1. MnWO4 in Cmcm, no. 63: r²SCAN + spin-orbit coupling MAE per unit volume 0.051 MJ/m³, magnetocrystalline anisotropy energy 0.027 meV per magnetic atom
2. cuprostibite (Cu2Sb): MS2 E_form -0.02 eV per atom; vs measured: formation enthalpy -12.6 kJ/mol, or -0.0435 eV/atom (298 K)
3. CoAuS2 in P63/mmc, no. 194, p-type conduction: HSE06 + spin-orbit coupling thermoelectric power (TEP) at 600 K with doping of 1e+21 per cubic centimetre 66 μV K⁻¹
4. Rb2MnIr3O12 in R-3m, no. 166, 193Ir Mössbauer parameters: r²SCAN iridium quadrupole splitting Δ -2.71 mm/s, main component Vzz of the EFG tensor at Ir -17.5 ×10²¹ V/m², Ir quadrupolar asymmetry parameter ηQ 0.07
5. SiO2 with a V3Ni metal gate: r²SCAN (remark: a learned potential made the glass) rigid work of separation 1.626 J/m²
6. CuNbO3 in C2/m, neutral Nb vacancy, site 4h at 0 0.2 0.5, Nb-rich: r²SCAN E_f (unrelaxed) 16.27 eV
7. vacancy-ordered double perovskite Cs2PtBr6, p-type conduction: HSE06 + spin-orbit coupling thermoelectric power (TEP) at 900 K with doping of 1e+18 per cubic centimetre 819 μV K⁻¹, thermoelectric power (TEP) at 900 K with doping of 1e+19 per cubic centimetre 621 μV K⁻¹, thermoelectric power (TEP) at 900 K with doping of 1e+20 per cubic centimetre 423 μV K⁻¹, thermoelectric power (TEP) at 900 K with doping of 1e+21 per cubic centimetre 230 μV K⁻¹
8. HfTi2Fe9 in R-3m: r²SCAN + spin-orbit coupling hafnium orbital moment m_orb for S ∥ c -0.031 μB, mL(Hf) with spins along the a direction -0.035 μB, mL(Ti) with spins along the a direction -0.024 μB
9. TaCo9Al2 in P4/mmm: r²SCAN + spin-orbit coupling tantalum orbital moment m_orb for S ∥ c 0.022 μB, mL(Ta) with spins along the a direction 0.028 μB
10. C2H18N18 in P-1, no. 2: r²SCAN+rVV10 shifted to the HSE06 gap Abbe coefficient 14
11. hexagonal GeSb4Te7, conduction-band electrons: r²SCAN + spin-orbit coupling (remark: The undoped crystal's own electrons and holes change the coefficient by 10 μV/K or more up to 10¹⁸ per cm³ at 300 K, up to 10¹⁹ at 600 K and up to 10²⁰ at 900 K, and the second set's often at heavier doping and lower temperature too. Those values, of which some even have their sign reversed, hang on the gap, and on giving electrons and holes the same relaxation time. r2SCAN usually makes a gap too narrow. HSE06 gives these bands a gap of 0.10 eV) thermoelectric power (TEP) at 600 K with doping of 1e+18 per cubic centimetre 47 μV K⁻¹, thermoelectric power (TEP) at 600 K with doping of 1e+19 per cubic centimetre -79 μV K⁻¹, thermoelectric power (TEP) at 600 K with doping of 1e+20 per cubic centimetre -126 μV K⁻¹
12. Ti5TaIr6 in Immm, no. 71: r²SCAN main component Vzz of the EFG tensor at Ta 8.04 ×10²¹ V/m², Ta quadrupolar asymmetry parameter ηQ 0.26, Ta quadrupolar coupling constant CQ (absolute value) 617 MHz, Ta NQR frequency ν_NQR (highest line) 131 MHz